Simulation summary

clean α-Al2O3(0001), P atom (bonded to 3 O of the surface) of reacted PCl3 (split into P (on O) and 3 × Cl (on Al)), coverage 0.73 × 10¹⁴ cm⁻²
functional: r2SCAN ΔSCF on r2SCAN+rVV10 geometries
remark: its lab check passed, but had no case like this; other products may be lower
P 2p3/2 XPS peak position on a binding-energy scale zeroed at the adsorbate-free surface's vacuum level and calibrated with one measured line: 138.27 eV

bare InP (110) substrate, surface P atom (bonded to 3 In, and to Mo of the adsorbate; 0.4 Å below the adsorbate-free surface's top heavy atom) beside the adsorbed product of the step MoO2Cl2 → MoO2Cl* + Cl*, coverage 0.68 × 10¹⁴ cm⁻²
functional: r2SCAN ΔSCF on r2SCAN+rVV10 geometries
remark: its lab check passed, but had no case like this; the product may have lower forms
P 2p3/2 XPS peak position on a binding-energy scale zeroed at the adsorbate-free surface's vacuum level and calibrated with one measured line: 133.97 eV
phosphorus 2p3/2 core-electron binding energy shift (ΔCEBE) from the same level in the substrate: 0.64 eV
P 2p3/2 initial-state shift vs. the substrate line: 0.45 eV
final-state (screening) contribution to the P 2p3/2 binding energy shift from the substrate line: 0.19 eV

bare (0001)-oriented ruthenium surface, P atom (bonded to 3 Ru of the surface) of reacted PH3 (split into P (on Ru) and 3 × H (on Ru)), coverage 0.99 × 10¹⁴ cm⁻²
functional: PBEsol ΔSCF on r2SCAN+rVV10 geometries
remark: its lab check passed, but had no case like this; other products may be lower
EB(P 2p3/2) (EF = 0, calibrated to one experimental line): 128.40 eV

bare (111)-oriented iridium surface, P atom (in ClP; bonded to Cl, and to 3 Ir of the surface) of reacted PCl3 (split into ClP (on Ir) and 2 × Cl (on Ir)), coverage 0.98 × 10¹⁴ cm⁻²
functional: RPBE ΔSCF on r2SCAN+rVV10 geometries
remark: its lab check passed, but had no case like this; other products may be lower
EB(P 2p3/2) (EF = 0, calibrated to one experimental line): 130.08 eV